When polar orthorhombic (Pca21) ZrO2 with N on 1.56% of the anion sites and F on 1.56% of the anion sites (stress-free, Zr32O62NF cell) is calculated with r²SCAN (remark: not checked against measurements), the Hill average of the bulk modulus, K_H is 207 GPa and the shear modulus (Voigt–Reuss–Hill average) is 106 GPa. When Co-doped, O-deficient tetragonal HfO₂ (P42/nmc) with Co on 6.25% of cation sites and compensating vacancies on 3.12% of O sites (stress-free, one quasi-random Hf30Co2O62 cell) is calculated with r2SCAN+rVV10 (remark: not checked against measurements; the tetragonal cell is distorted, and is tetragonal only on average), the Hill average of the bulk modulus, K_H is 177 GPa and the shear modulus (Voigt–Reuss–Hill average) is 73 GPa. When Er-substituted polar orthorhombic HfO₂ with Er on 6.25% of cation sites and 1.56% of the O sites vacant to compensate it (stress-free, one quasi-random Hf30Er2O63 cell) is calculated with LDA (remark: not checked against measurements), the Hill average of the bulk modulus, K_H is 231 GPa and the shear modulus (Voigt–Reuss–Hill average) is 110 GPa. We ran r2SCAN+rVV10 on Hf₀.₅Zr₀.₅O₂ (Pca2₁) doped with Sn at 18.8% of the cation sublattice (stress-free, one quasi-random Hf13Zr13Sn6O64 cell) (remark: not checked against measurements; uncertain, as one strain is very soft) and found that its Hill average of the bulk modulus, K_H is 150 GPa and its shear modulus (Voigt–Reuss–Hill average) is 100 GPa. When ZrO₂ in the polar orthorhombic Pca2_1 structure with Al replacing 6.25% of the cations and O vacancies on 1.56% (compensating) and 3.12% (uncompensated) of the O sites (stress-free, one quasi-random Zr30Al2O61 cell) is calculated with HSE (remark: not checked against measurements), the Hill average of the bulk modulus, K_H is 201 GPa and the shear modulus (Voigt–Reuss–Hill average) is 90 GPa. We ran GGA-PBEsol on polar orthorhombic ZrO₂ (space group Pca2_1) with 6.25% of the cations replaced by Gd and 6.25% by Nb (stress-free, one quasi-random Zr28Gd2Nb2O64 cell) (remark: not checked against measurements) and found that its Hill average of the bulk modulus, K_H is 199 GPa and its shear modulus (Voigt–Reuss–Hill average) is 99 GPa. When HfO₂ in the polar orthorhombic Pca2_1 structure with Y replacing 6.25% of the cations and O vacancies on 1.56% (compensating) and 3.12% (uncompensated) of the O sites (stress-free, one quasi-random Hf30Y2O61 cell) is calculated with r²SCAN (remark: not checked against measurements; an electronic state is unsure), the Hill average of the bulk modulus, K_H is 207 GPa and the shear modulus (Voigt–Reuss–Hill average) is 106 GPa. When Hf₀.₅Zr₀.₅O₂:(V,N) in the polar Pca2₁ phase, 12.5% cation-site V and 6.25% anion-site N (stress-free, one quasi-random Hf14Zr14V4O60N4 cell) is calculated with GGA-PBEsol (remark: not checked against measurements; uncertain, as one strain is very soft), the Hill average of the bulk modulus, K_H is 168 GPa and the shear modulus (Voigt–Reuss–Hill average) is 75 GPa. When La,Ti-codoped polar orthorhombic (Pca2_1) Hf₀.₅Zr₀.₅O₂ with La on 6.25% and Ti on 3.12% of the cation sites and compensating vacancies on 1.56% of the O sites (stress-free, one quasi-random Zr15Hf14La2TiO63 cell) is calculated with r2SCAN+rVV10 (remark: not checked against measurements), the Hill average of the bulk modulus, K_H is 196 GPa and the shear modulus (Voigt–Reuss–Hill average) is 99 GPa. We ran HSE on polar orthorhombic (Pca21) ZrO2 with Mn on 6.25% of the cation sites and compensating vacancies on 3.12% of the O sites (stress-free, one quasi-random Zr30Mn2O62 cell) (remark: not checked against measurements) and found that its Hill average of the bulk modulus, K_H is 195 GPa and its shear modulus (Voigt–Reuss–Hill average) is 94 GPa.